At the PBEsol level, the Ru monomer on W(110) with a quarter of the first-layer atoms replaced by Cr (remark: the same calculation in r2SCAN+rVV10 missed its lab check on metal adatoms; the added element's arrangement is assumed) shows an energy change on adsorbing an isolated atom on the surface (negative if bound) of -7.779 eV.